## transition state of the gas-phase protolysis WH2Cp2 + PH3 → WH2(PH2)Cp + CpH, singlet pathway, elementary step 1 of 2
ωB97X-D3(BJ) results
scissile W–C bond distance: 2.22 Å
MBO of the W–C bond that breaks in the reaction: 1.66
scissile H–P bond distance: 1.82 Å
MBO of the H–P bond that breaks in the reaction: 0.31
distance between the W and P atoms that become bonded in the reaction: 2.50 Å
tungsten-phosphorus bond order from Mayer analysis for the bond that the reaction forms: 0.87